{"compound": "Rh9Ta2Zr", "space_group": "P-3m1, no. 164", "method": "PET-OMat-S (machine-learned potential)", "remark": "without LO-TO splitting", "highest zone-center phonon frequency [cm-1]": 238}
{"compound": "KCO3", "space_group": "R-3c, no. 167", "method": "HSE06", "remark": "without LO-TO splitting", "highest zone-center phonon frequency [cm-1]": 1464}